## CH3CH* dissociation into CH3* + CH* on the nitrogen-terminated (10-11) surface of ε-TaN
harmonic transition-state theory on optB88-vdW//rev-vdW-DF2 results
remark: the same calculation in rev-vdW-DF2 missed its lab check on barriers
log10 of the forward rate constant in s⁻¹ at 200 °C: 7.4
log10 of the forward rate constant in s⁻¹ at 300 °C: 8.4
log10 of the forward rate constant in s⁻¹ at 400 °C: 9.1
log10 of the reverse rate coefficient in s⁻¹ per surface site at 300 °C, for unit coverages of the reacting species: 0.7

## e + NiPr2 → CH3 + CH3CHNCH(CH3)2+ + 2e (dissociative ionization, gas phase), parent molecule: diisopropylaminyl radical
ωB97M-V//ωB97X-D3(BJ) results
remark: not checked against measurements
thermodynamic threshold (T = 0 K): 9.25 eV

## rutile modification of TiO2, (101) film strained 25% of the way to the lattice of SnO2, space group P21/c, the ideal rutile cell's axes, single domain at 0 K and fixed strain
LDA results
remark: the same calculation in r2SCAN+rVV10 missed its lab check; its symmetry isn't settled; undoped rutile TiO2 comes out much too soft
smallest principal component of the static permittivity tensor: 265
intermediate principal static relative permittivity: 354
maximum principal static relative permittivity: 990

## alpha-cristobalite SiO2 (101) surface carrying 4.9 × 10¹⁴ single silanols/cm², band of the O-H stretch of weakly hydrogen-bonded OH bonded to Si (one mode per cell) at the reacting site after the step O-H* + SiMe2(NMe2)2 → O-SiMe(NMe2)2* + CH4, supercell cross-section 1.6 nm²
rev-vdW-DF2 results
remark: not checked against measurements; the product may have lower forms
absolute IR intensity A per cell (E-field perpendicular to the surface): 8.6 km/mol

## amorphous InGaZnO4 of low density (4.75 g/cm³), O atom (neighbours Ga at 1.96 Å (which has 5 O), In at 2.07 Å (5 O), In at 2.12 Å (4 O); H at 2.26 Å; 2.26 Å from the defect) at interstitial H (charge 0; as H on metal; nearest metals Zn at 1.8 Å, Zn at 1.8 Å, In at 2.7 Å, Ga at 2.9 Å and In at 3.1 Å)
HSE06 on r2SCAN geometries results
remark: a learned potential made the glass; the structure isn't a minimum in HSE06; this form is never the stable one in HSE06
l = 0 component of the spin population in the atom's PAW augmentation sphere: 0.005 electrons
n_p↑ − n_p↓ within the atomic PAW sphere: 0.106 electrons

## amorphous HfO2 surface with an OH density of 6.7 nm⁻², reaction [C6H6N]* + Hf(MeCp)2Me(OMe) → Me* + [C6H6N]Hf(MeCp)2(OMe) (Hf(MeCp)2Me(OMe) = methoxo(methyl)bis(methylcyclopentadienyl)hafnium) at a full inhibitor layer of aniline (bound by aniline + OH* → C6H6N* + H2O; 4.2 per nm²), simulation cell cross-section 1.19 nm²
ωB97M-V//r2SCAN+rVV10 results
remark: not checked against measurements; one patch of a glass that a learned potential made
energy of the adsorbed products relative to the separated reactants: -0.69 eV
reaction energy between isolated reactants and isolated products: 0.44 eV

## (100)-oriented Si0.5Ge0.5 with a 2×1 surface whose dimer atoms each carry one H, etch step (*Ge)(*Si)Si(OH)2 + H2O(g) → (*Ge)Si(OH)3 + *SiH (H2O breaking the Si-Si back bond; once the site has reacted with 1 H2O), at the Si that starts bonded to O at 1.64, O at 1.65, Si at 2.36 and Ge at 2.41 Å, whose 2.36 Å bond breaks, 1.22 nm² cell
r2SCAN+rVV10 results
remark: one random arrangement of the alloy
length of the newly formed Si–O bond in the product: 1.64 angstrom
length of the newly formed Si–H bond in the product: 1.49 angstrom

## wurtzite GaN, Sb_{Ga}, charge +2, atom: N with 1 Sb at 1.99 Å and 3 Ga at 2.01 to 2.02 Å, 2.0 Å from the defect
r²SCAN results
QTAIM atomic charge of N in the ground state: -1.57 e
Bader charge difference Δq of N (defective minus pristine crystal): 0.04 e

## loss of H⁺ from the neutral complex [NbO(C2H4NO2)(OH)2(H2O)] to give [NbO(C2H4NO2)(OH)3]⁻ in water, ligand, in any protonation state: glycinate
ωB97M-V/SMD//B3LYP-D4 with no outer waters and a literature proton hydration energy results
remark: this method missed its lab check; the method's mean absolute error on like measurements is 4.1 log units
pK_a at 25 °C: 7.0
standard reaction Gibbs energy at 25 °C: 39.8 kJ/mol

## defect complex of an oxygen vacancy and an added hydrogen atom near the a-Al2O3/a-InGaZnO4 heterointerface, 6.4 Å from interface 1 on the amorphous InGaZnO4 side
r²SCAN results
remark: one site in one model; shallow levels aren't counted; the passivant doesn't stay bonded at the defect; includes a wider rearrangement of the stack
most stable charge state over the full E_F range of the a-InGaZnO4 bandgap: 3 e

## polar orthorhombic (Pca21) ZrO2 with In on 12.5% of the cation sites and compensating vacancies on 3.12% of the O sites, stress-free, one quasi-random Zr28In4O62 cell, uniform polarization reversal through the tetragonal structure
r2SCAN+rVV10 results
remark: not checked against measurements
ferroelectric switching energy barrier: 28.8 meV per formula unit
end-point energy difference of the switching path (final minus initial) at fixed dopant arrangement: 27.0 meV per formula unit
half the switched polarization along c: 40.4 μC/cm²

## monoclinic ZrO2 (P21/c), Sb on Zr's site, charge -1
r²SCAN results
remark: such values missed their lab check, which had only other elements
initial-state Zr 3d core-level shift ΔE_B with respect to the perfect crystal for the atom at 3.3 Å from the defect centre: -0.13 eV
initial-state Zr 3d core-level shift ΔE_B with respect to the perfect crystal for the atom at 3.4 Å from the defect centre: -0.17 eV
initial-state contribution to the Zr 3d XPS binding-energy shift from the pristine crystal, averaged over 2 atoms 3.5 Å from the defect centre: -0.21 eV
initial-state contribution to the Zr 3d XPS binding-energy shift from the pristine crystal, averaged over 2 atoms 3.6 Å from the defect centre: -0.21 eV
initial-state Zr 3d core-level shift ΔE_B with respect to the perfect crystal for the atom at 3.7 Å from the defect centre: -0.24 eV
initial-state contribution to the Zr 3d XPS binding-energy shift from the pristine crystal, averaged over 2 atoms 4.1 Å from the defect centre: -0.24 eV

## gas-phase reaction BH2OCH(CH2N(CH3)2)(CH3) → CH3N(CH3)CH2CHCH2 + BH2OH
r2SCAN-D4//PBE0-D3(BJ) results
remark: not checked against measurements
enthalpy of reaction at 298 K: 118.4 kJ/mol

## gaseous TiH2, name: titanium dihydride
B2GP-PLYP-D3(BJ)//ωB97X-D3(BJ) results
remark: not checked against measurements; a ground state's spin is unsure; not a one-electron transition, so may not be a spectrum's first strong band
anion VDE: 0.61 eV

## reaction Co(CH2CHCH2)* → Co* + CH2CHCH2* on Co/Si-terminated CoSi(100) precovered with 8.5 SiCl per nm², cell cross-section 1.17 nm^2
harmonic transition-state theory on rev-vdW-DF2 results
remark: this method missed its lab check on clean surfaces' barriers; the layer rearranges into a higher form than its reference, and a lower one may exist; the program warned about an electronic state; an adsorbed state may be short-lived; the search may have missed a lower arrangement of the layer; a lower path may have been missed; no saddle, and the path may rise further
log10 of the reverse rate coefficient in s⁻¹ per surface site at 300 °C, for unit coverages of the reacting species: 6.1

## diamond cubic Si (Fd-3m), Al_{Si}-Cr_{i} pair, charge +1, spin 2, about Cs symmetry, nucleus: Al with 4 Si at 2.36 to 2.55 Å and 1 Cr at 2.48 Å, part of the defect, 2.48 Å from the atom with the most spin
HSE06 results
²⁷Al quadrupolar coupling constant: -17.0 MHz
nuclear quadrupole coupling asymmetry η: 0.73
Voronoi spin population of the atom: -0.017 electrons
local s-channel spin population (PAW-sphere projection): -0.005 electrons
N_p↑ − N_p↓ in the atom's PAW sphere: -0.016 electrons
d-orbital spin population in the atom's PAW sphere: 0.003 electrons